[RPBE//r2SCAN+rVV10] H-terminated Ge(001)-(2×1) except at the reaction site, reaction Si(SiH3)4(g) → Si(SiH3)3* + SiH3* (dissociative adsorption) at the two atoms of one dimer (bare Ge and bare Ge), 2.56 nm² cell (remark: r2SCAN+rVV10 missed its lab check on barriers; a lower path may exist): activation barrier (from the adsorbed state) = 1.44 eV, transition-state energy (relative to the separated reactants) = 1.69 eV, reverse barrier = 2.23 eV, overall barrier (largest rise from any state to a later one) = 1.69 eV
[HSE06 ΔSCF on r2SCAN+rVV10 geometries] bare monoclinic HfO2(-111), surface Hf atom (bonded to 6 O, and to I of the adsorbate; 1.4 Å below the adsorbate-free surface's top heavy atom; one of 4 alike) beside intact adsorbed HfI4, coverage 0.76 per nm² (remark: its lab check passed, but had no case like this; its calibration, in a metal, may not carry over; less sure for a transition metal in a compound): core-level Hf 4f7/2 binding energy (from the vacuum level of the adsorbate-free surface, calibrated to one measured line) = 21.39 eV
[a mean-field microkinetic model on optB88-vdW//rev-vdW-DF2 (worse than guessing on published processes)] thermal ALD of ZrAl3 on Al-terminated D023-ZrAl3(110) from Zr(N(CH3)2)4, then Al(C2H5)3, doses: 10 Pa for 2 s then 100 Pa for 10 s, with 5 s purges (remark: this model missed its lab check; growth from the precursor alone may be false; the model has no sink for the precursor's carbon, so any that stays limits growth; saturation is unsure, as dense layers rebuild the surface; no growth of ZrAl3, with solid ZrC favoured; that may be false, as this functional puts deposition too far uphill): net Al growth per cycle (200 °C) = 0.020 atoms/nm², net Zr growth per cycle (200 °C) = 0.0075 atoms/nm²
[PBEsol] RuAl (space group Pm-3m, No. 221), V randomly substituted for Al, 2.8 per 100 lattice sites, or 6% of the Al sites: shortest distance from V to the nearest V = 3.05 Å, shortest distance from V to the nearest Al = 2.92 Å, shortest distance from V to the nearest Ru = 2.51 Å, shortest distance from Al to the nearest Al = 2.95 Å, shortest distance from Al to the nearest Ru = 2.56 Å, shortest distance from Ru to the nearest Ru = 2.92 Å
[r2SCAN+rVV10] amorphous SiO2 with 4.1 F per nm², surface Si atom (bonded to 4 O, and to N of the adsorbate; 1.4 Å below the adsorbate-free surface's top heavy atom) beside intact adsorbed HNMe2, coverage 0.69 per nm² (remark: one small patch, and a learned potential made the glass; the surface is metastable, as it has a lower form): shortest bond length Si-O = 1.65 Å, longest bond length Si-O = 1.71 Å, bond length Si-N (to the adsorbate) = 2.06 Å
[harmonic transition-state theory on r2SCAN+rVV10//rev-vdW-DF2] formation of CHOH* and O* from HCOOH* on the Ir(111) slab with Cp preadsorbed at a surface density of 1.9 nm⁻², 1.61 nm² cell (remark: the same calculation in rev-vdW-DF2 missed its lab check on clean surfaces' barriers; the layer has a lower arrangement that the search missed; any barrier to entering the layer is left out): log10 of the reaction probability per collision from the gas (300 °C, if the layer doesn't block it) = -4.4
[rev-vdW-DF2] atomic N on the stepped Rh(211) surface, the most weakly bound atom of an adsorbed layer of 9.9 N atoms/nm² (7 per cell), with the others left on the surface, most stable site (remark: metastable, as a structure with two adatoms bonded lies lower): largest displacement of a host atom (in the cell, from all its N atoms together) = 1.08 Å, strain energy of the host lattice (in the cell, from all its N atoms together) = 4.15 eV
[ωB97X-D3(BJ)] gas-phase silylation Ti(N(CH3)2)2Cl2 + Si2H6 → Ti(N(CH3)2)(SiH3)Cl2 + SiH3N(CH3)2: Ti-Si distance (new bond in the first product) = 2.51 Å, Ti-Si Mayer bond order (new bond in the first product) = 0.96, Hirshfeld charge on the Ti in the first product = 0.37 e, Si-N distance (new bond in the second product) = 1.72 Å, Si-N Mayer bond order (new bond in the second product) = 1.11, Hirshfeld charge on the Si in the second product = 0.34 e
[rev-vdW-DF2] hydroxylated α-Al2O3(0001), with 15.3 bridging OH per nm², band of the antisymmetric Mo-F stretch of F bonded to Mo (3 modes per cell) at the reacting site before the step O-MoF5* + H2O → O-MoF4(OH)* + HF (earlier: MoF6 binds at O-H and loses F as HF), 1.4 nm² cell: mean length of the stretching bonds = 1.897 Å
[LC-ωPBE-D3(BJ)/SMD//B3LYP-D4] the aqueous oxidation of the Si-Si bond of SiF-Si at a corner of a ten-atom cage cut from silicon and capped with H, as on a (111) face (a cluster model of silicon) by H2O2 with HCl, 3 further explicit waters, etchant at 1 mol/L, its parts already together, multistep oxidation (remark: this method missed its lab check; the change with temperature is unreliable): log10 of the Eyring rate per bond in s⁻¹ (80 °C, 1 mol/L of preassociated etchant) = -6.1
[LC-ωPBE] near-interface trivalent silicon (two Si back bonds, one O back bond), Al2O3 on Si(001), 0.6 Å into the Si from interface 2, the lower (001) face of Si against Al2O3, total charge 0, reaction: Si• + HF → Si-F + H (remark: one path at one site in one model; the released atom ends up bonded, not free; an end point may not be fully relaxed; the path dips below its start; not checked against measurements): energy of the initial state relative to the neutral dangling bond alone and HF in the gas = -0.08 eV
[HSE06] cubic BAs (space group F-43m), As on B's site next to Si on B's site, in its lowest form at each charge (remark: not checked against measurements): relaxation volume (charge -1, Fermi level at the valence band top) = 30.1 Å³, relaxation volume (charge -1, Fermi level at the conduction band bottom) = 31.2 Å³, slope of the formation energy with tensile biaxial strain in the (001) plane (charge -1, Fermi level at the valence band top, minimum over orientations) = -452 meV/%, slope of the formation energy with tensile biaxial strain in the (001) plane (charge -1, Fermi level at the valence band top, maximum over orientations) = -346 meV/%, slope of the formation energy with tensile strain under uniaxial stress along [110] (charge -1, Fermi level at the valence band top, minimum over orientations) = -223 meV/%, slope of the formation energy with tensile strain under uniaxial stress along [110] (charge -1, Fermi level at the valence band top, maximum over orientations) = -159 meV/%
[optB88-vdW//rev-vdW-DF2] reaction SiHCl3* → SiHCl2* + Cl* on Si-terminated C54-TiSi2(111) precovered with 3.9 (Cp) per nm², 1.82 nm² cell (remark: the same calculation in rev-vdW-DF2 missed its lab check on clean surfaces' barriers; the layer has a lower arrangement that the search missed): activation barrier from the adsorbed reactant = 1.99 eV, energy of the transition state relative to the gas-phase reactant = 1.45 eV
[r2SCAN on HSE06 geometries] HfZrO4 (space group Pc, No. 7), substitutional W on the Hf site, polar orthorhombic phase, Hf and Zr in alternate (001) planes, charge 0, spin 1, about C1 symmetry, nucleus: Hf with 7 O at 2.03 to 2.26 Å, 3.5 Å from the atom with the most spin: net spin on the atom (in its Voronoi cell) = 0.004 electrons
[r2SCAN] Ga-Zn-O in the amorphous phase (Ga:Zn at. ratio 1:2), O atom (bonded to 2 Ga and 1 Zn; 3.10 Å from the defect) at an O vacancy with one H 3.9 Å away (charge -1; as H on metal; the missing O was bonded to 4 Zn; the metals nearest to the vacant site are Zn at 1.6 Å, Zn at 1.8 Å, Zn at 1.9 Å, Zn at 2.1 Å and Zn at 2.9 Å) (remark: such values missed their lab check; a learned potential made the glass; it may ionize in a larger cell; metals trap two of the electrons, and in HSE06 such forms are almost never as stable as charge +1): quadrupole coupling C_Q of ¹⁷O = 4.29 MHz, field-gradient asymmetry η = 0.18
[PW6B95-D3(BJ) on a saddle from the learned potential OrbMol-v2] the gas-phase protolysis Hf(CH3O)4 + HBr → Hf(CH3O)3Br + CH3OH (remark: not checked against measurements; DFT didn't confirm this saddle): transition-state electronic energy relative to the separated reactants (singlet path) = -25.5 kJ/mol